LiNiSn2 in Fm-3m by G0W0 from r2SCAN => G0W0 quasiparticle lifetime of electrons 2 eV above the Fermi level 9.4 fs, inelastic mean free path of electrons at 2 eV from one-shot GW 11.2 nm, inelastic mean free path of electrons at 5 eV from one-shot GW 3.0 nm, G0W0 quasiparticle lifetime of holes 2 eV below the Fermi level 4.8 fs, inelastic mean free path (IMFP) of 2 eV holes from G₀W₀ 0.8 nm
VWNi6 in P4/mmm, start: r²SCAN by G0W0 from r2SCAN => G0W0 quasiparticle lifetime of electrons 2 eV above the Fermi level 3.6 fs, inelastic mean free path of electrons at 2 eV from one-shot GW 1.2 nm, G0W0 quasiparticle lifetime of holes 2 eV below the Fermi level 4.1 fs, inelastic mean free path (IMFP) of 2 eV holes from G₀W₀ 0.6 nm, inelastic mean free path of electrons at 5 eV from one-shot GW 1.1 nm
TaAu3 in I4/mmm by G0W0 from r2SCAN => G0W0 quasiparticle lifetime of electrons 2 eV above the Fermi level 4.0 fs, inelastic mean free path of electrons at 2 eV from one-shot GW 2.1 nm, inelastic mean free path of electrons at 5 eV from one-shot GW 1.1 nm, G0W0 quasiparticle lifetime of holes 2 eV below the Fermi level 7.3 fs, inelastic mean free path (IMFP) of 2 eV holes from G₀W₀ 5.3 nm
MgCd in Pmma by G0W0 from r2SCAN => G0W0 quasiparticle lifetime of electrons 2 eV above the Fermi level 12.4 fs, inelastic mean free path of electrons at 2 eV from one-shot GW 17.4 nm, inelastic mean free path of electrons at 5 eV from one-shot GW 2.9 nm, G0W0 quasiparticle lifetime of holes 2 eV below the Fermi level 9.4 fs, inelastic mean free path (IMFP) of 2 eV holes from G₀W₀ 12.6 nm
Ge2AsTe6 in C2/c by G0W0 from r2SCAN => G0W0 quasiparticle lifetime of electrons 2 eV above the Fermi level 9.2 fs, inelastic mean free path of electrons at 2 eV from one-shot GW 3.0 nm, inelastic mean free path of electrons at 5 eV from one-shot GW 0.9 nm, G0W0 quasiparticle lifetime of holes 2 eV below the Fermi level 4.7 fs, inelastic mean free path (IMFP) of 2 eV holes from G₀W₀ 1.8 nm
Cs2Pd3Bi2 in C2/m by G0W0 from r2SCAN => G0W0 quasiparticle lifetime of electrons 2 eV above the Fermi level 8.1 fs, inelastic mean free path of electrons at 2 eV from one-shot GW 3.2 nm, inelastic mean free path of electrons at 5 eV from one-shot GW 0.9 nm, G0W0 quasiparticle lifetime of holes 2 eV below the Fermi level 3.7 fs, inelastic mean free path (IMFP) of 2 eV holes from G₀W₀ 0.5 nm
Ti3Sb in Pm-3n, start: r²SCAN by G0W0 from r2SCAN => G0W0 quasiparticle lifetime of electrons 2 eV above the Fermi level 3.7 fs, inelastic mean free path of electrons at 2 eV from one-shot GW 1.2 nm, G0W0 quasiparticle lifetime of holes 2 eV below the Fermi level 1.7 fs, inelastic mean free path (IMFP) of 2 eV holes from G₀W₀ 0.4 nm, inelastic mean free path of electrons at 5 eV from one-shot GW 0.4 nm
LaPtSi2 in Cmcm by G0W0 from r2SCAN => G0W0 quasiparticle lifetime of electrons 2 eV above the Fermi level 18.7 fs, inelastic mean free path of electrons at 2 eV from one-shot GW 4.3 nm, inelastic mean free path of electrons at 5 eV from one-shot GW 0.9 nm, G0W0 quasiparticle lifetime of holes 2 eV below the Fermi level 7.0 fs, inelastic mean free path (IMFP) of 2 eV holes from G₀W₀ 2.43 nm
Sc2Al3 in Fdd2 by G0W0 from r2SCAN => G0W0 quasiparticle lifetime of electrons 2 eV above the Fermi level 4.5 fs, inelastic mean free path of electrons at 2 eV from one-shot GW 1.0 nm, inelastic mean free path of electrons at 5 eV from one-shot GW 0.3 nm, G0W0 quasiparticle lifetime of holes 2 eV below the Fermi level 3.7 fs, inelastic mean free path (IMFP) of 2 eV holes from G₀W₀ 1.6 nm
Li2SrBi2 in P4/nmm by G0W0 from r2SCAN => G0W0 quasiparticle lifetime of electrons 2 eV above the Fermi level 22.2 fs, inelastic mean free path of electrons at 2 eV from one-shot GW 11.3 nm, inelastic mean free path of electrons at 5 eV from one-shot GW 1.65 nm, G0W0 quasiparticle lifetime of holes 2 eV below the Fermi level 2.2 fs, inelastic mean free path (IMFP) of 2 eV holes from G₀W₀ 1.1 nm
Ti5ZnGa3 in P63/mcm by G0W0 from r2SCAN => G0W0 quasiparticle lifetime of electrons 2 eV above the Fermi level 3.7 fs, inelastic mean free path of electrons at 2 eV from one-shot GW 0.4 nm, inelastic mean free path of electrons at 5 eV from one-shot GW 0.3 nm, G0W0 quasiparticle lifetime of holes 2 eV below the Fermi level 3.3 fs, inelastic mean free path (IMFP) of 2 eV holes from G₀W₀ 0.9 nm
Mo3Se4 in R-3 by G0W0 from r2SCAN => G0W0 quasiparticle lifetime of electrons 2 eV above the Fermi level 7.5 fs, inelastic mean free path of electrons at 2 eV from one-shot GW 1.1 nm, inelastic mean free path of electrons at 5 eV from one-shot GW 0.3 nm, G0W0 quasiparticle lifetime of holes 2 eV below the Fermi level 2.8 fs, inelastic mean free path (IMFP) of 2 eV holes from G₀W₀ 0.48 nm
Ti4V3 in R-3m, start: r²SCAN by G0W0 from r2SCAN => G0W0 quasiparticle lifetime of electrons 2 eV above the Fermi level 4.0 fs, inelastic mean free path of electrons at 2 eV from one-shot GW 1.1 nm, G0W0 quasiparticle lifetime of holes 2 eV below the Fermi level 2.1 fs, inelastic mean free path (IMFP) of 2 eV holes from G₀W₀ 0.6 nm, inelastic mean free path of electrons at 5 eV from one-shot GW 0.5 nm
Pt2Si in P-62m by G0W0 from r2SCAN => G0W0 quasiparticle lifetime of electrons 2 eV above the Fermi level 21.7 fs, inelastic mean free path of electrons at 2 eV from one-shot GW 12.8 nm, inelastic mean free path of electrons at 5 eV from one-shot GW 2.5 nm, G0W0 quasiparticle lifetime of holes 2 eV below the Fermi level 14.4 fs, inelastic mean free path (IMFP) of 2 eV holes from G₀W₀ 2.1 nm
Ni3RhGa4 in P4/mmm by G0W0 from r2SCAN => G0W0 quasiparticle lifetime of electrons 2 eV above the Fermi level 11.0 fs, inelastic mean free path of electrons at 2 eV from one-shot GW 7.9 nm, inelastic mean free path of electrons at 5 eV from one-shot GW 3.1 nm, G0W0 quasiparticle lifetime of holes 2 eV below the Fermi level 5.0 fs, inelastic mean free path (IMFP) of 2 eV holes from G₀W₀ 0.8 nm
Ag2Te3 in Fdd2 by G0W0 from r2SCAN => G0W0 quasiparticle lifetime of electrons 2 eV above the Fermi level 6.3 fs, inelastic mean free path of electrons at 2 eV from one-shot GW 4.0 nm, inelastic mean free path of electrons at 5 eV from one-shot GW 1.64 nm, G0W0 quasiparticle lifetime of holes 2 eV below the Fermi level 4.0 fs, inelastic mean free path (IMFP) of 2 eV holes from G₀W₀ 1.9 nm
Y2B3 in Cmcm, start: r²SCAN by G0W0 from r2SCAN => G0W0 quasiparticle lifetime of electrons 2 eV above the Fermi level 4.7 fs, inelastic mean free path of electrons at 2 eV from one-shot GW 2.9 nm, G0W0 quasiparticle lifetime of holes 2 eV below the Fermi level 4.4 fs, inelastic mean free path (IMFP) of 2 eV holes from G₀W₀ 1.2 nm, inelastic mean free path of electrons at 5 eV from one-shot GW 0.9 nm
ScTl in P4/mmm by G0W0 from r2SCAN => G0W0 quasiparticle lifetime of electrons 2 eV above the Fermi level 3.9 fs, inelastic mean free path of electrons at 2 eV from one-shot GW 1.2 nm, inelastic mean free path of electrons at 5 eV from one-shot GW 0.6 nm, G0W0 quasiparticle lifetime of holes 2 eV below the Fermi level 4.3 fs, inelastic mean free path (IMFP) of 2 eV holes from G₀W₀ 2.6 nm
B2 titanium carbide by G0W0 from r2SCAN => G0W0 quasiparticle lifetime of electrons 2 eV above the Fermi level 4.99 fs, inelastic mean free path of electrons at 2 eV from one-shot GW 2.2 nm, inelastic mean free path of electrons at 5 eV from one-shot GW 0.5 nm, G0W0 quasiparticle lifetime of holes 2 eV below the Fermi level 3.0 fs, inelastic mean free path (IMFP) of 2 eV holes from G₀W₀ 1.8 nm
PbTaSe2 in P-6m2 by G0W0 from r2SCAN => G0W0 quasiparticle lifetime of electrons 2 eV above the Fermi level 7.9 fs, inelastic mean free path of electrons at 2 eV from one-shot GW 5.4 nm, inelastic mean free path of electrons at 5 eV from one-shot GW 0.8 nm, G0W0 quasiparticle lifetime of holes 2 eV below the Fermi level 9.1 fs, inelastic mean free path (IMFP) of 2 eV holes from G₀W₀ 3.6 nm
VCo2Ni in R-3m by G0W0 from r2SCAN => G0W0 quasiparticle lifetime of electrons 2 eV above the Fermi level 4.1 fs, inelastic mean free path of electrons at 2 eV from one-shot GW 1.1 nm, inelastic mean free path of electrons at 5 eV from one-shot GW 1.0 nm, G0W0 quasiparticle lifetime of holes 2 eV below the Fermi level 4.8 fs, inelastic mean free path (IMFP) of 2 eV holes from G₀W₀ 0.6 nm
TiO (titanium monoxide) in Fm-3m, start: r²SCAN by G0W0 from r2SCAN => G0W0 quasiparticle lifetime of electrons 2 eV above the Fermi level 2.5 fs, inelastic mean free path of electrons at 2 eV from one-shot GW 0.8 nm, G0W0 quasiparticle lifetime of holes 2 eV below the Fermi level 2.8 fs, inelastic mean free path (IMFP) of 2 eV holes from G₀W₀ 2.1 nm, inelastic mean free path of electrons at 5 eV from one-shot GW 0.5 nm
Zr4CN in I41md by G0W0 from r2SCAN => G0W0 quasiparticle lifetime of electrons 2 eV above the Fermi level 5.5 fs, inelastic mean free path of electrons at 2 eV from one-shot GW 1.6 nm, inelastic mean free path of electrons at 5 eV from one-shot GW 0.4 nm, G0W0 quasiparticle lifetime of holes 2 eV below the Fermi level 3.6 fs, inelastic mean free path (IMFP) of 2 eV holes from G₀W₀ 0.9 nm
Mg2PtSi2 in C2/m by G0W0 from r2SCAN => G0W0 quasiparticle lifetime of electrons 2 eV above the Fermi level 11.9 fs, inelastic mean free path of electrons at 2 eV from one-shot GW 6.7 nm, inelastic mean free path of electrons at 5 eV from one-shot GW 1.6 nm, G0W0 quasiparticle lifetime of holes 2 eV below the Fermi level 7.4 fs, inelastic mean free path (IMFP) of 2 eV holes from G₀W₀ 4.3 nm